First-principles data

According to DFT-PBEsol, a monoclinic Ca2Ru3O8(110) slab in C2/m (film thickness 14.9 Å) has an electronic DOS in a window of about ±0.2 eV centered on the Fermi energy of 0.569 states/eV per atom, a spin polarization ratio near the Fermi energy of -9.38 % and a maximum atom-resolved spin moment of 0.280 Bohr magnetons.
According to SOGGA11, monoclinic LaMnF5 in C2/c (remark: not the ground state) has a maximum atom-resolved spin moment of 4.653 Bohr magnetons.
According to MS0, a tantalum-for-barium substitution in trigonal BaSi2 in P-3m1 (Ta doping level: 16.7%) has an electronic DOS in a window of about ±0.4 eV centered on the Fermi energy of 0.359 states/eV per atom.
According to EAM (force field), tetragonal Ti2TaNi2Al5 in P4/mbm (remark: doubtful: it relaxed to a cell whose proportions differ from the given one's by over 8%) has a lowest zone-center optical phonon frequency (negative if imaginary) of -25.81 cm-1.